1. Ca4Nb4SnGe3 [Amm2]: r²SCAN average distance between Sn and its 9 nearest neighbours 3.018 Å